Simulation summary

HISS + transition-state theory with r2SCAN prefactors predicts that interstitial H in amorphous In-Ga-Zn-O with an In:Ga:Zn atomic ratio of 1:3:2 (S3 (168-atom structural model)) (remark: a learned potential made the glass; the activation energy is too high, to judge by measurements; the highest saddle's energy is only estimated) has an E_a(D) of the defect (q = +1, 100–400 °C) of 1.80 eV and a log10 of the Arrhenius prefactor of the diffusivity in cm²/s for charge +1 between 100 and 400 °C of -1.3. DD-PBE0 on HSE06 geometries predicts that a vacant Ga site adjacent to interstitial H in gallium arsenide (charge -1, spin 1/2, about Cs symmetry, nucleus: As with 4 Ga at 2.45 to 2.49 Å, 4.16 Å from the atom with the most spin, mean of 2 alike) (remark: probably depends on the cell's size; the isotropic part lacks core polarization) has an A_iso(⁷⁵As) of 11.6 MHz and an axial hyperfine interaction parameter b for ⁷⁵As (where A∥ = a + 2b) of 15.8 MHz. r2SCAN on r2SCAN+rVV10 geometries gives a Cl atom (in ClH2Si; bonded to Si, and to Zr of the surface) of reacted SiH2Cl2 (split into ClH2Si (on O and Zr) and Cl (on Zr)) on bare monoclinic ZrO2(-111) (coverage 0.75 per nm²) (remark: other products may be lower) an initial-state Bader charge of Cl (no core hole) of -0.76 e, a QTAIM charge of Cl in the presence of the core hole, including the hole's charge of 0.01 e and a ΔN_Bader of the adsorbate (core-hole state minus ground state, overestimates charge transfer) of 0.16. PBE0-D4//rev-vdW-DF2 predicts that crystalline BF₃ (crystalline molecular solid, P-1 symmetry, primitive-cell Z = 8) (remark: the same calculation in rev-vdW-DF2 missed its lab check on differences between like compounds) has an electronic energy change on sublimation (no vibrational terms) of 27.9 kJ mol⁻¹, an enthalpy of sublimation at 298 K of 23.2 kJ mol⁻¹ and a D4 contribution to ΔE_sub (static) of 18.3 kJ mol⁻¹. optB88-vdW//rev-vdW-DF2 gives *COOH → *COH + *O over Ir(111) (remark: the same calculation in rev-vdW-DF2 missed its lab check) an E_TS − E_IS, with the adsorbed reactant as initial state of 1.80 eV. PBE0-D3(BJ)//ωB97X-D3(BJ) predicts that the splitting of a free InH₂(NH₂) molecule into neutral InH(NH₂) and H fragments (remark: not checked against measurements) has a bond cleavage energy at 0 K of 2.93 eV. r2SCAN+rVV10 predicts that the reaction C5H4N* + H2 → pyridine + H* at a full inhibitor layer of pyridine (bound by pyridine → C5H4N* + ½ H2; 4.7 per nm²) on clean copper (111) surface (cell footprint 1.48 nm²) (remark: this method missed its lab check on layers' densities and losses) has a saddle-point energy relative to the isolated reactants of 0.70 eV, a largest step barrier relative to a minimum on the path of 0.57 eV, a reaction energy with the products still adsorbed, referenced to the separated reactants of -0.71 eV, a reaction energy from the separated reactants to the separated products of -0.02 eV and a product desorption energy of 0.69 eV. ωB97X-D3(BJ) gives gaseous SiCl2(SMe2)⁻ (doublet, in loosely held pieces, anion of: dichloro(dimethyl sulfide)silicon) a minimum internuclear distance r_min(Si–Cl) of 2.214 Å and a Si–S distance of 5.272 Å. LC-ωPBE-D3(BJ)/SMD//B3LYP-D4 predicts that the aqueous cleavage of the Si-C bond of Si(OH)3-CH2OH (a cluster model of a low-k film, as made or after a plasma) by HF2⁻ (associative pathway, 3 additional explicit waters, etchant concentration 1 mol/L) (remark: this method missed its lab check; B3LYP-D4 and ωB97M-V disagree, so the saddle may be misplaced) has an overall free-energy barrier ΔG‡ (25 °C, largest climb from the reactants or any earlier minimum) of 146.1 kJ mol⁻¹ and a log10 k (Eyring, per bond, k in s⁻¹, 25 °C, 1 M etchant) of -12.8. r2SCAN+rVV10 gives the reaction O-H* + MoCl5 → O-MoCl4* + HCl on TiN(111) with θ(O) = 1 at the next N sites and θ(H) = 1/3 on top of the O (cell footprint 0.93 nm²) (remark: the saddle may be that of another motion) a Bader charge on the reacting H atom in the transition state of 0.34 e, a Bader charge on the reacting Mo atom in the transition state of 1.77 e and a Bader charge on the reacting Cl atom in the transition state of -0.26 e. HSE06 hybrid DFT gives an O vacancy near the SiO₂/4H-SiC(1-100) interface (at a depth of 0.3 Å in amorphous SiO₂ from interface 2, 2-fold coordinated by Si) (remark: one site in one model; this method missed its lab check) an A_iso(29Si) of the atom with the highest spin population, q = +1 of -167.1 MHz. r2SCAN+rVV10 gives Al-doped rutile TiO₂ with 2 Al replacing Ti and 1 O vacancy per 16 formula units (lowest arrangement found, (110) film at -2% biaxial strain, space group Fmm2, the ideal rutile cell's axes a ≤ b) (remark: not checked against measurements; the rutile cell can't hold a distortion that may lower it; for one orientation of the dopants) an a of 4.560 Å, a cell parameter along the b axis of 4.560 Å, a unit cell parameter c of 2.882 Å, a formula-unit volume of 29.92 Å³ and a largest deviation of α, β or γ from 90° of 3.1 degrees. ωB97M-V//ωB97X-D3(BJ) predicts that the gas-phase ion-pair formation e⁻ + PtMe2(cod) → PtMe2⁻ + cod⁺ + e⁻ (cod: 1,5-cyclooctadiene) (remark: not checked against measurements) has a thermochemical threshold at 0 K of 10.13 eV. ωB97M-V/SMD//B3LYP-D4 gives the aqueous cleavage of the Si-Ge bond of SiH3-GeH3 (a cluster model of SiGe) by OH⁻ (3 further explicit waters, etchant at 1 mol/L, associative path) (remark: this method missed its lab check; the change with temperature is unreliable; ωB97M-V's barriers for Ge and SiGe are far above those from measured etch rates) an overall free-energy barrier ΔG‡ (80 °C, largest climb from the reactants or any earlier minimum) of 63.0 kJ mol⁻¹ and a log10 k (Eyring, per bond, k in s⁻¹, 80 °C, 1 M etchant) of 3.5. PBE0-D3(BJ) predicts that the gas-phase reaction Al(CH3O)Cl2 → AlHCl2 + HCHO has a transition-state imaginary frequency, given as a positive number of 387 1/cm, a C-H bond length in the transition state (breaking bond) of 2.127 Å, an Al-O bond length in the transition state (breaking bond) of 1.933 Å and an Al···H distance in the TS geometry (bond making) of 1.629 Å. r2SCAN meta-GGA gives an Al substitutional on Zn adjacent to a Mg substitutional on Zn in IGZO (P2/m) (Ga/Zn row ordering, q = +1) (remark: such values missed their lab check, which had only other elements) a Ga 2p binding energy shift from the defect-free crystal in the initial-state approximation, for one atom 4.3 Å from the defect centre (highest value of 3 site types at this distance) of 0.52 eV.